wurtzite gallium mononitride, substitutional Re on the Ga site, charge +2, spin 1, about C3v symmetry, nucleus: Re with 4 N at 1.91 to 1.94 Å, part of the defect and with the most spin
functional: HSE06
remark: transition-metal guests' couplings missed their lab check; the orbital term is left out, and may be large
axial ¹⁸⁷Re hyperfine coupling b (A∥ = a + 2b): 23.6 MHz